r2SCAN shifted to the HSE06 gap predicts that NaNbO3 (Pmc21) has an absorption threshold for vertical transitions at α = 1 μm⁻¹ of 4.43 eV, a calculated offset of the absorption onset above the band gap of 0.59 eV, an absorption threshold for vertical transitions at α = 10 μm⁻¹ of 4.73 eV, a direct absorption coefficient at 589 nm of 0.00 per μm and an ideal solar cell efficiency for a 0.5 μm thick absorber with direct absorption only of 0.0 %. r2SCAN+U predicts that Mg2ZnMnO4 (I-42m, tetragonal) has a calculated Eg^dir of 1.76 eV. r2SCAN meta-GGA predicts that SrCa2YS4 (P2/m, monoclinic) has a wavelength of the dip in reflectivity of 680 nm and a R_min at the reflectivity dip of 2 %. HSE06 hybrid DFT predicts that Na2Sr3ThS6 (C2/m, monoclinic) has a calculated energy band gap of 3.54 eV. r2SCAN meta-GGA gives Y2MgHfO6 (P2_1/c, monoclinic) a cohesion energy calculated with SO coupling of 6.95 eV atom⁻¹. r2SCAN meta-GGA gives NbMnGaC (P-3m1, trigonal) a color coordinate L* of 76, a CIELAB red-green coordinate a* of -1, a colour coordinate b* of 2 and a metric chroma C*ab of 2. r2SCAN+rVV10 gives C15H13Br2CoN5S (P-1, triclinic) a 1s-projected electron count per H site in the occupied bands of 0.7, a centroid of the occupied H 1s PDOS (E_VBM = 0) of -6.37 eV, a 3p-projected electron count per S site in the occupied bands of 4.4, a centroid of the occupied S 3p PDOS (E_VBM = 0) of -2.54 eV, a 4p-projected electron count per Br site in the occupied bands of 5.6 and a centroid of the occupied Br 4p PDOS (E_VBM = 0) of -1.75 eV. r2SCAN meta-GGA predicts that YSc2ZrO (P4/mmm, tetragonal) has a volume scaling exponent of the magnetic moment of 3.89 and a bulk modulus of 76.9 GPa.